Computed values

| crystal | symmetry | case | method | result |
|---|---|---|---|---|
| SiC | F-43m | N on Si's site at the C core of the 90° Shockley partial, Burgers vector 1/6⟨112⟩, line along ⟨110⟩, glide plane (111), core structure: glide set, with the double-period reconstruction, one defect per 12.3 Å of line | r2SCAN | distance from N to its nearest atom (in the bulk, charge +1) 1.68 Å; Löwdin charge of N (in the bulk, charge +1) 0.04 e |
| hafnium metal | No. 194 | interstitial nitrogen atom at an I₂-type stacking fault on (0001) | r2SCAN | distance from N to its nearest atom (on the lowest site in the fault) 2.211 Å; distance from N to its nearest atom (far from the fault) 2.223 Å; relaxation volume (far from the fault) 3.6 Å³ |